Simulation summary

Formula & Symmetry & Functional & Remark & Formation energy referenced to the P42/nmc phases of ZrO$_{2}$ and TiO$_{2}$ [meV/atom] \\
\hline
ZrTi$_{3}$O$_{8}$ & No. 121 & SevenNet-0 (machine-learned potential) & doubtful: the cell and its end members may not have kept one structure & -1.653 \\
zirconium titanate & No. 88 & LDA & doubtful: the cell and its end members may not have kept one structure & -48.86 \\
Zr$_{3}$TiO$_{8}$ & No. 121 & HSE06 & doubtful: it includes the strain energy of another functional's geometry & -31.36 \\